Within r²SCAN+rVV10, a single Ru adatom on Al-substituted Cu(100) (Al in 1/4 of the top layer) (remark: the added element's arrangement is assumed) is found to have an energy change on exchange with a top-layer atom of -0.500 eV.